At the r2SCAN+U level, LiMnF3 in R3c shows a formation enthalpy of -3.0 eV/atom.

At the r²SCAN level, half-Heusler LiMgP in F-43m shows a theoretical density of 1.91 g cm⁻³ and an energy relative to competing phases of 371 meV atom⁻¹.

At the HSE level, vanadium tribromide in R-3 shows a calculated electronic band gap of 2.5 eV.

At the r2SCAN+rVV10 level, the sodium tantalum telluride NaTaTe₂ in P6₃/mmc shows a formation enthalpy of -0.6 eV/atom.

At the r²SCAN level, CuGaGeSiAs₄ in I-4 shows a net magnetization of 0.0 μ_B/atom.

At the r²SCAN level, the Zr-Ga compound ZrGa₂ in Cmmm shows a phonon-limited resistivity at 300 K along the most conductive direction (r2SCAN) of 16.70 μΩ cm.

At the r²SCAN level, SrYHg2 in Fm-3m shows a theoretical density of 8.62 g cm⁻³, an energy relative to competing phases of 58 meV atom⁻¹, a cohesive energy (E_coh) of 2.24 eV/atom and a D(E_F) of 0.66 per eV per atom.

According to HSE, the sodium barium arsenide NaBa₂As in R-3m has an atomic volume of 49 A^3/atom.